Simulation summary

CaIn2O4 (calcium indate) [Fd-3m], gap: HSE06, wavelength: 589, thickness: 500; r2SCAN; calculated EP at the smallest direct gap 0.00 eV